Calculated properties

DFT (r2SCAN) predicts that orthorhombic Ga2Ir [Cmcm, no. 63] has a G of 84 GPa and an E-modulus of 218 GPa.